Calculations on a neutral lutetium vacancy defect in LuYAl2O6 in Imm2 (40-atom cell) with AM05 yield a total spin moment ms of the cell of 2.998 μB and a largest atomic spin magnetic moment of 0.452 μB.
Calculations on a neutral P vacancy (site 1 of 3) in In2Al3P5 in Cm (30-atom cell) with PBEsol (remark: doubtful: the moment doesn't fit the electron count, so bands are partly filled on this k-mesh) yield a total spin moment ms of the cell of 0.557 μB and a largest atomic spin magnetic moment of 0.031 μB.
Calculations on As substituting for O in a sheet of MgTiO3 (1 in 18) with WC yield a total spin moment ms of the cell of 1 μB and a largest atomic spin magnetic moment of 0.291 μB.
Calculations on Mg substituting for V in a sheet of VCl3 (25% Mg) with PBEsol yield a total spin moment ms of the cell of 5 μB and a largest atomic spin magnetic moment of 1.571 μB.
Calculations on a neutral bromine vacancy defect in rock-salt rubidium bromide in Fm-3m (32-atom cell) with PBE (remark: doubtful: the moment doesn't fit the electron count, so bands are partly filled on this k-mesh) yield a total spin moment ms of the cell of 0.750 μB and a largest atomic spin magnetic moment of 0.098 μB.
Calculations on a neutral tantalum-on-lead antisite in lead scandium tantalate (Pb2ScTaO6) in Amm2 (30-atom cell) with PBE (remark: doubtful) yield a total spin moment ms of the cell of 0.353 μB and a largest atomic spin magnetic moment of 0.099 μB.
Calculations on chlorine substituting for sulfur (6-fold site) in CsSbS2 in P21/c (6.25% Cl) with PBE+D3(BJ) yield a total spin moment ms of the cell of 1 μB and a largest atomic spin magnetic moment of 0.782 μB.
With LDA, we obtain for carbon substituting for nitrogen in ferroelectric sodium nitrite (25% C) a total spin moment ms of the cell of 1 μB and a largest atomic spin magnetic moment of 0.175 μB.
With PBE, we obtain for phosphorus substituting for selenium in bismuth oxyselenide (Bi2O2Se) in I4/mmm (1 in 5) (remark: doubtful) a total spin moment ms of the cell of 1 μB.
Calculations on a neutral cesium vacancy defect in CsCu2Br3 in Cmcm (24-atom cell) with PBE yield a total spin moment ms of the cell of 1 μB and a largest atomic spin magnetic moment of 0.092 μB.
With r2SCAN, we obtain for phosphorus substituting for tellurium in a sheet of BiSbSe2Te (1 in 7) (remark: doubtful) a total spin moment ms of the cell of 0.500 μB and a largest atomic spin magnetic moment of 0.036 μB.
Calculations on boron substituting for silicon (site 2 of 2) in alpha-silicon nitride in P31c (1 in 12) with SCAN (remark: doubtful: the moment doesn't fit the electron count, so bands are partly filled on this k-mesh) yield a total spin moment ms of the cell of 0.500 μB and a largest atomic spin magnetic moment of 0.083 μB.
With PBEsol, we obtain for a neutral phosphorus vacancy defect (next to 3 Al and 1 In) in InAl2P3 in P3m1 (under -2.4% of biaxial strain in the (0001) plane ({111} on the underlying cubic axes), 24-atom cell) (remark: doubtful) a total spin moment ms of the cell of 0.119 μB and a largest atomic spin magnetic moment of 0.007 μB.
Calculations on a neutral nitrogen vacancy defect (next to 1 Si) in zinc silicon nitride (ZnSiN2) in R3m (28-atom cell) with PBEsol+D3 yield a total spin moment ms of the cell of 1 μB and a largest atomic spin magnetic moment of 0.141 μB.
With LDA+U, we obtain for copper substituting for nickel in nickel monoxide (NiO) in R-3m (1 in 14) a total spin moment ms of the cell of 1 μB and a largest atomic spin magnetic moment of 1.688 μB.
Calculations on CoRu7Ge4Si4 in P1 (close pair) with PBE+rVV10L yield a total spin moment ms of the cell of 2 μB and a largest atomic spin magnetic moment of 0.816 μB.
With vdW-DF-C09, we obtain for lithium substituting for magnesium in magnesium metasilicate (MgSiO3) in P-1 (1 in 6) a total spin moment ms of the cell of 0.995 μB and a largest atomic spin magnetic moment of 0.181 μB.
With PBE, we obtain for a neutral niobium vacancy defect in niobium oxide phosphate (NbPO5) in P4/nmm (28-atom cell) a total spin moment ms of the cell of 5.001 μB.
With PBEsol, we obtain for a neutral aluminum vacancy defect in ordered Sc0.5Al0.5N in P4/mmm (32-atom cell) (remark: doubtful) a total spin moment ms of the cell of 0.934 μB.
Calculations on a neutral oxygen vacancy defect (4-fold site) in CoPt3O6 in Cmmm (30-atom cell) with PBEsol (remark: not the ground state) yield a total spin moment ms of the cell of 9 μB and a largest atomic spin magnetic moment of 2.539 μB.
Calculations on C substituting for N (next to 1 Ge and 2 Si) in GeSi5N8 in I-4 (1 in 16) with PBE yield a total spin moment ms of the cell of 1 μB and a largest atomic spin magnetic moment of 0.380 μB.
With PBEsol, we obtain for carbon substituting for nitrogen (next to 4 Al and 2 Sc) in ordered Sc0.6Al0.4N in C2/m (1 in 15) (remark: doubtful: the moment doesn't fit the electron count, so bands are partly filled on this k-mesh) a total spin moment ms of the cell of 0.777 μB and a largest atomic spin magnetic moment of 0.217 μB.
Calculations on P substituting for S (site 3 of 4) in CdZn3S4 in P3m1 (1 in 16) with PBE (remark: doubtful: the moment doesn't fit the electron count, so bands are partly filled on this k-mesh) yield a total spin moment ms of the cell of 0.779 μB and a largest atomic spin magnetic moment of 0.198 μB.
Calculations on a neutral potassium vacancy defect in potassium selenide (K2Se) in I4/mmm (under +1.5% of biaxial strain in the (001) plane, 24-atom cell) with PBEsol yield a total spin moment ms of the cell of 1 μB and a largest atomic spin magnetic moment of 0.107 μB.
Calculations on mercury substituting for aluminum (site 1 of 2) in Sc3GaAl2N6 in P1 (1 in 4) with r²SCAN0 (remark: doubtful) yield a total spin moment ms of the cell of 0.500 μB and a largest atomic spin magnetic moment of 0.202 μB.
With PBEsol, we obtain for nitrogen substituting for oxygen (site 3 of 3) in ordered Hf0.4Zr0.6O2 in I4/mmm (10% N) (remark: doubtful: the moment doesn't fit the electron count, so bands are partly filled on this k-mesh) a total spin moment ms of the cell of 0.714 μB and a largest atomic spin magnetic moment of 0.383 μB.
With LDA, we obtain for fluorine substituting for oxygen (site 8 of 10) in ordered Ta1.5Nb0.5O5 in Pm (10% F) (remark: doubtful) a total spin moment ms of the cell of 0.383 μB and a largest atomic spin magnetic moment of 0.149 μB.
Calculations on a neutral Zn-on-Te antisite in ZnTe in I-4m2 (under +1.2% of biaxial strain in the (001) plane, 32-atom cell) with PBEsol+D3 (remark: doubtful: a missing or small moment may come from starting with too little spin, or none) yield a total spin moment ms of the cell of 0.000 μB and a largest atomic spin magnetic moment of 0.000 μB.
With PBE, we obtain for a neutral Na vacancy in KNaSbNbO6 in F-43m (40-atom cell) (remark: doubtful) a total spin moment ms of the cell of 0.231 μB and a largest atomic spin magnetic moment of 0.010 μB.
Calculations on selenium substituting for arsenic in Al4P2AsSb in Pm (1 in 4) with r2SCAN (remark: doubtful) yield a total spin moment ms of the cell of 0.167 μB and a largest atomic spin magnetic moment of 0.020 μB.
With PBEsol, we obtain for a neutral Y vacancy in LaYO3 in P3m1 (30-atom cell) a total spin moment ms of the cell of 3 μB and a largest atomic spin magnetic moment of 0.448 μB.
With PBEsol, we obtain for carbon substituting for nitrogen (site 2 of 3) in Al5GaN6 in P31m (16.7% C) a total spin moment ms of the cell of 1 μB and a largest atomic spin magnetic moment of 0.515 μB.